Task: estimate the LDA result for Fe substituting for Ti in TiS2 (I41/amd) (1 in 8) (remark: doubtful: the moment doesn't fit the electron count, so bands are partly filled on this k-mesh).
Answer: total spin moment per cell 1.736 Bohr magnetons and maximum local spin moment 1.399 Bohr magnetons

Task: estimate the r2SCAN result for the (101) AuZrGe2 surface (#129) (14.4 Å film).
Answer: work function Φ 4.9 eV

Q: What does HISS give for the (010) HgAg2GeSSe3 surface (#8) (4.1 Å film)?
A: The ionization potential is 6.8 eV.

Task: estimate the HSE06+D3(BJ) result for Pt2SnZrS8 (#164).
Answer: computed maximum gap around the Fermi energy 1.234 eV and computed ε(lowest unoccupied) − ε(highest occupied) 1.234 eV